Computed values

When NaTlCeS3 (space group P21/m) is calculated with r2SCAN+rVV10, the calculated smallest direct band-gap energy E$_{g}$,dir is 0.74 eV and the calculated band-gap energy (incl. SOC) is 0.62 eV. We ran hybrid DFT (HSE06) on KAgYCl6 (space group C2) and found that its calculated smallest direct band-gap energy E$_{g}$,dir is 1.73 eV. When ScGa$_{2}$AlO$_{6}$ (scandium gallium aluminum oxide) (space group C2/c, #15) is calculated with hybrid DFT (HSE06), the calculated smallest direct band-gap energy E$_{g}$,dir is 5.08 eV and the calculated band-gap energy (incl. SOC) is 5.00 eV. We ran r2SCAN+rVV10 on C$_{6}$H$_{18}$Cl$_{2}$N$_{2}$O$_{2}$ (space group P$\bar{1}$, #2) and found that its calculated smallest direct band-gap energy E$_{g}$,dir is 5.95 eV. When Na$_{3}$Li(NO$_{3}$)$_{4}$ (space group R32, #155) is calculated with DFT (r2SCAN), the calculated smallest direct band-gap energy E$_{g}$,dir is 3.57 eV. When RaBe$_{3}$O$_{4}$ (radium beryllium oxide) (space group P$\bar{6}$2c, #190) is calculated with hybrid DFT (HSE06), the calculated smallest direct band-gap energy E$_{g}$,dir is 5.59 eV, the calculated band-gap energy (incl. SOC) is 5.08 eV and the calculated direct band gap with SOC is 5.45 eV. We ran hybrid DFT (HSE06) on La$_{3}$(TeO$_{6}$)(BO$_{3}$) (space group P6$_{3}$, #173) and found that its calculated smallest direct band-gap energy E$_{g}$,dir is 5.56 eV, its calculated band-gap energy (incl. SOC) is 5.50 eV and its calculated direct band gap with SOC is 5.55 eV. When RbSrSbCl6 (space group P312) is calculated with hybrid DFT (HSE06), the calculated smallest direct band-gap energy E$_{g}$,dir is 4.39 eV, the calculated band-gap energy (incl. SOC) is 4.06 eV and the calculated direct band gap with SOC is 4.08 eV. We ran hybrid DFT (HSE06) on CsRe(PO$_{4}$)$_{2}$ (space group P$\bar{3}$, #147) and found that its calculated smallest direct band-gap energy E$_{g}$,dir is 1.73 eV. When NaRhCl$_{4}$ (sodium rhodium chloride) (space group C2/c, #15) is calculated with r2SCAN+rVV10, the calculated smallest direct band-gap energy E$_{g}$,dir is 2.08 eV. When TaAsO$_{4}$ (space group P$\bar{1}$, #2) is calculated with DFT (r2SCAN), the calculated smallest direct band-gap energy E$_{g}$,dir is 3.22 eV and the calculated band-gap energy (incl. SOC) is 3.06 eV. When BaTlBi (space group P3m1) is calculated with hybrid DFT (HSE06), the calculated smallest direct band-gap energy E$_{g}$,dir is 1.04 eV, the calculated band-gap energy (incl. SOC) is 0.19 eV and the calculated direct band gap with SOC is 0.28 eV. We ran hybrid DFT (HSE06) on RbPu$_{2}$O$_{7}$ (rubidium plutonium oxide) (space group Imma, #74) and found that its calculated smallest direct band-gap energy E$_{g}$,dir is 2.23 eV. We ran hybrid DFT (HSE06) on Li$_{3}$CeAs$_{2}$ (lithium cerium arsenide) (space group P$\bar{3}$m1, #164) and found that its calculated smallest direct band-gap energy E$_{g}$,dir is 1.37 eV. We ran r2SCAN+rVV10 on spinel CaY$_{2}$S$_{4}$ and found that its calculated smallest direct band-gap energy E$_{g}$,dir is 2.88 eV. When Ni$_{2}$FeRhO$_{6}$ (nickel iron rhodium oxide) (space group R3, #146) is calculated with hybrid DFT (HSE06), the calculated smallest direct band-gap energy E$_{g}$,dir is 0.16 eV.